Simulation summary

Within DFT-HSE06, a defect pair of Ga on the As site and As on the Ga site in cubic GaAs (charge +1, spin 1/2, about Cs symmetry, nucleus: As with 4 Ga at 2.45 to 2.46 Å, 8.0 Å from the atom with the most spin, mean of 2 alike) (remark: probably depends on the cell's size; sensitive to the k-mesh; the isotropic part lacks core polarization; in a test radical the isotropic part was over 25% off the all-electron value) is found to have a ⁷⁵As isotropic hfcc of 8.47 MHz and a b(⁷⁵As) (anisotropic hf term, A∥ = a + 2b) of 8.94 MHz.